Calculated properties

Compound & Space group & System & Method & Remark & Surface energy σ [J m-2] \\
\hline
BaAgBi & No. 194 & (10$\bar{1}$1) surface plane & r2SCAN & - & 0.54 \\
Ti$_2$SiC MAX phase & - & (10$\bar{1}$0) surface plane & PBEsol & - & 2.12 \\
BaNb2O6 & C2221 & (130) surface & r2SCAN & - & 1.00 \\
Ti$_6$ON$_2$ & No. 162 & (2$\bar{1}$$\bar{1}$2) surface plane & r2SCAN & - & 2.33 \\
CaPtAl$_3$ & No. 107 & (101) surface plane & r2SCAN & - & 1.25 \\
LiAg$_7$Mg$_{16}$Ga$_8$Te$_{32}$ & No. 121 & (110) surface plane & r2SCAN & - & 0.34 \\
Zn2SiO4 & I-42d & (110) surface & r²SCAN+rVV10 & - & 1.29 \\
CeAl$_2$Ge$_2$ & No. 164 & (10$\bar{1}$3) surface plane & r²SCAN+rVV10 & - & 0.93 \\
Zr$_5$SiSb$_3$ & No. 193 & (0001) surface plane & r²SCAN+rVV10 & - & 1.66 \\
Ti$_5$O & No. 15 & (20$\bar{1}$) surface plane & r2SCAN & - & 2.33 \\
SmRh$_3$Si$_2$ & No. 191 & (10$\bar{1}$1) surface plane & r2SCAN & - & 1.89 \\
BaRhHf7O16 & P1 & (1-20) surface & r2SCAN & may be polar & 1.04 \\
CsBaI$_3$ & No. 63 & (010) surface plane & r²SCAN+rVV10 & - & 0.23 \\
GST-124 & No. 160 & (11$\bar{2}$0) surface plane & r²SCAN+rVV10 & - & 0.50 \\
PrMg$_2$Ni$_8$Pd & No. 166 & (01$\bar{1}$8) surface plane & r2SCAN & - & 1.76 \\
Ni$_2$Ga & No. 194 & (21$\bar{3}$0) surface plane, no spin & r2SCAN & - & 1.94 \\
ilmenite-type magnesium titanium trioxide & - & (01$\bar{1}$2) surface plane & r²SCAN+U & - & 1.36 \\
Mg$_8$Hg$_3$ZnS$_{12}$ & No. 1 & ($\bar{3}$14) surface plane & r2SCAN & - & 0.55 \\
AuGeTe & P-3m1 & (10-11) surface & r²SCAN+D4 & perhaps lowered by a distortion & 0.12 \\
TiRhSi & Pnma & (110) surface & r2SCAN & - & 2.41 \\
V$_5$Ge$_3$B & No. 193 & (10$\bar{1}$0) surface plane & r2SCAN & - & 1.97 \\
MnNbSe$_5$ & No. 11 & (101) surface plane & r²SCAN+rVV10 & - & 0.34 \\
CaCu5 & P6/mmm & (30-31) surface & r2SCAN & - & 1.34 \\
C$_6$H$_{18}$B$_{10}$O$_2$ & No. 2 & (010) surface plane & r²SCAN+rVV10 & - & 0.12 \\
ordered CdSe$_{0.25}$S$_{0.75}$ & No. 31 & (230) surface plane & r²SCAN+rVV10 & - & 0.51 \\
MgHg$_{12}$Cd$_{11}$O$_{24}$ & No. 12 & (10$\bar{2}$) surface plane & r2SCAN & - & 0.45 \\
Zr$_4$O & No. 148 & (10$\bar{1}$1) surface plane & r2SCAN & - & 1.96 \\
TlAg2GaTe4 & I-4 & (213) surface & r²SCAN+rVV10 & may be polar & 0.44 \\
ordered ZnSe$_{0.25}$S$_{0.75}$ & No. 160 & (11$\bar{2}$0) surface plane & r2SCAN & - & 0.49 \\
Ba$_2$Ru$_3$O$_{10}$ & No. 12 & (100) surface plane & r2SCAN & - & 0.62 \\
CaAl2As2O7 & R32 & (0001) surface & r2SCAN & - & 0.82 \\
K2RuO4 & Pnma & (210) surface & r2SCAN & perhaps lowered by a distortion & 0.32 \\